Computed values

| Crystal | Symmetry | Case | Functional | ρ [g/cm³] | Average nearest-neighbor distance ⟨d_NN⟩ [Å] | Shortest As–neighbor distance in the first coordination shell [Å] | Longest As–neighbour distance in the first coordination sphere [Å] | Strain along the (001) plane normal [%] | measured |
|---|---|---|---|---|---|---|---|---|---|
| lithium arsenate (Li3AsO4) | P-43n | -1.5% isotropic strain within the (001) plane | hybrid DFT (HSE06) | 3.306 | 1.813 | 1.694 | 1.694 | 0.900 | unstrained Li3AsO4 (orthorhombic, Pnma): density = 3.07 g/cm³ |